[MACE-MPA-0 (machine-learned potential)] rhombohedral AlInO3 (R3c, #161), at 5 GPa: V/N = 10.2 Å³/atom